Within MACE-MPA-0 (machine-learned potential), Mg5HfAu6 (space group C2/m) is found to have a lowest optical phonon at the zone centre (negative if imaginary) of 35.27 cm⁻¹. Within PET-OMAD-S (machine-learned potential), PdAu2Cu2Zn2 (space group C2/m) is found to have a lowest optical phonon at the zone centre (negative if imaginary) of 65.78 cm⁻¹. Al4NP3 (space group R3m, no. 160) was studied in r²SCAN, where its lowest optical phonon at the zone centre (negative if imaginary) equals 88.98 cm⁻¹. Co2Ni3Cu2 (space group I4mm, no. 107) was studied in EAM (force field), where its lowest optical phonon at the zone centre (negative if imaginary) equals 85.23 cm⁻¹.